DFT results

Q: What does HSE06 give for Mg at the Al position paired with C at the Al position (Mg_Al–C_Al) in alpha-Al2O3 (charge -1, spin 1/2, about C1 symmetry, nucleus: Al with 6 O at 1.76 to 2.08 Å, 2.9 Å from the atom with the most spin)?
A: The quadrupole coupling eQVzz/h of ²⁷Al is -7.72 MHz, the field-gradient asymmetry η is 0.66, the net spin on the atom (in its Voronoi cell) is 0.005 electrons, the net s spin on the atom (in its PAW sphere) is 0.002 electrons, the net p spin on the atom (in its PAW sphere) is 0.002 electrons and the net d spin on the atom (in its PAW sphere) is 0.001 electrons.

Task: estimate the r2SCAN on HSE06 geometries result for Mg at the Al position paired with Mg at the Al position (Mg_Al–Mg_Al) in wurtzite AlN (charge 0, spin 1, about Cs symmetry, nucleus: Al with 4 N at 1.87 to 1.91 Å, 4.43 Å from the atom with the most spin, mean of 2 alike).
Answer: quadrupole coupling eQVzz/h of ²⁷Al 4.85 MHz and net spin on the atom (in its Voronoi cell) -0.004 electrons